{"formula": "tetragonal (P42/nmc) HfO2 with Nd on 6.25% of the cation sites and compensating vacancies on 1.56% of the O sites", "case": "clamped to the polar phase's (001) plane at 0% biaxial strain, in its own lowest orientation, one quasi-random Hf30Nd2O63 cell", "xc": "r²SCAN+rVV10", "remark": "the tetragonal cell is distorted, and is tetragonal only on average", "mean Bader net atomic charge on neodymium [e]": 2.22, "mean Bader net atomic charge on hafnium [e]": 2.73, "mean Bader net atomic charge on oxygen [e]": -1.37}